Simulation summary

Within PBEsol on HSE06 geometries, Si on Al's site next to Ti on Al's site in wurtzite AlN in P63mc (charge +1, spin 1/2, about C1 symmetry, nucleus: Al with 4 N at 1.88 to 1.89 Å, 3.13 Å from the atom with the most spin) is found to have a ²⁷Al nuclear quadrupole coupling constant (NQCC) of -1.79 MHz and a ∫(ρ↑ − ρ↓) dV over the atom's Voronoi cell of 0.006 electrons.